DFT results

PBEsol gives CdZn4S5 (R3m) (+2.25% uniaxial strain along [0001]) a hole effective mass (harmonic mean over directions) of 0.512 mₑ, an E(ε) − E(0) of 3.470 meV/atom and a uniaxial normal stress (compression negative) of 2.586 GPa.
PBEsol predicts that MgTaNbO6 (P-421m, #113) has a hole effective mass (harmonic mean over directions) of 1.933 mₑ.
PBEsol gives CdSnO3 (C2/m) (+0.8% biaxial strain in the (100) plane) (remark: doubtful) a hole effective mass (harmonic mean over directions) of 3.383 mₑ.
r2SCAN gives ordered InSbS1.5Se1.5 (R3m, #160) (under 1 GPa) a hole effective mass (harmonic mean over directions) of 0.601 mₑ.